[PBEsol on HSE06 geometries] bixbyite Y₂O₃, Zr dopant on an Y site (Zr_Y), charge 0, spin 1/2, on the Y site with 6 O at a mean 2.28 Å, about C3 symmetry, nucleus: Y with 6 O at 2.24 to 2.34 Å, 3.81 Å from the atom with the most spin, mean of 3 alike (remark: hardly checked against measurements for such a metal; the isotropic part lacks core polarization): isotropic hyperfine constant a of yttrium-89 = -4.71 MHz, Y-89 axial HFCC b (A∥ = a_iso + 2b) = -1.16 MHz